We ran SOGGA on Ti2V4Co5Ir (No. 44) and found that its electronic density of states near the Fermi level (within about 0.4 eV) is 1.093 states/eV per atom, its spin polarization around the Fermi energy is 37.00 % and its largest single-site spin moment (m_max) is 1.218 μB.